First-principles data

[RPBE on r2SCAN geometries] Mo3Al in Pm-3n, dissolved Re, rich limits set by the pure elements or spontaneous vacancies, ignoring other compounds (remark: the same calculation in r2SCAN missed its lab check; this route is in doubt): equilibrium activation energy for diffusion by the Mo vacancy mechanism, relative to its most stable site (Mo-rich limit) = 6.19 eV, activation energy for Mo-vacancy-mediated diffusion at equilibrium under Al-rich conditions, referenced to the most stable site = 5.89 eV
[PBEsol on r2SCAN geometries] Mo2C (dimolybdenum carbide) in Pbcn, Mg in solid solution, Δμi ≤ 0 and vacancy E_f ≥ 0 as the only bounds on the rich limits, no limits from other compounds (remark: the same calculation in r2SCAN missed its lab check): equilibrium activation energy for diffusion by the Mo vacancy mechanism, relative to its most stable site (Mo-rich limit) = 5.68 eV, activation energy for Mo-vacancy-mediated diffusion at equilibrium under C-rich conditions, referenced to the most stable site = 5.38 eV
[PBEsol on r2SCAN geometries] MoP (molybdenum phosphide) in P-6m2, Mg in solid solution, Δμi ≤ 0 and vacancy E_f ≥ 0 as the only bounds on the rich limits, no limits from other compounds (remark: the same calculation in r2SCAN missed its lab check; this route is in doubt): equilibrium activation energy for diffusion by the Mo vacancy mechanism, relative to its most stable site (Mo-rich limit) = 6.31 eV, activation energy for Mo-vacancy-mediated diffusion at equilibrium under P-rich conditions, referenced to the most stable site = 4.79 eV
[optB86b-vdW on r2SCAN geometries] Mo3Si in Pm-3n, dissolved Fe, rich limits set by the pure elements or spontaneous vacancies, ignoring other compounds (remark: the same calculation in r2SCAN missed its lab check; this route is in doubt): equilibrium activation energy for diffusion by the Mo vacancy mechanism, relative to its most stable site (Mo-rich limit) = 4.71 eV, activation energy for Mo-vacancy-mediated diffusion at equilibrium under Si-rich conditions, referenced to the most stable site = 3.75 eV
[r²SCAN] MoC (molybdenum monocarbide) in P-6m2, V in solid solution, Δμi ≤ 0 and vacancy E_f ≥ 0 as the only bounds on the rich limits, no limits from other compounds (remark: this method missed its lab check): equilibrium activation energy for diffusion by the Mo vacancy mechanism, relative to its most stable site (Mo-rich limit) = 8.72 eV, activation energy for Mo-vacancy-mediated diffusion at equilibrium under C-rich conditions, referenced to the most stable site = 8.29 eV
[RPBE on r2SCAN geometries] MoN in Pnma, dissolved Zn, rich limits set by the pure elements or spontaneous vacancies, ignoring other compounds (remark: the same calculation in r2SCAN missed its lab check; the perfect host can distort, which makes this less sure; this route is in doubt): equilibrium activation energy for diffusion by the Mo vacancy mechanism, relative to its most stable site (Mo-rich limit) = 3.12 eV, activation energy for Mo-vacancy-mediated diffusion at equilibrium under N-rich conditions, referenced to the most stable site = 2.68 eV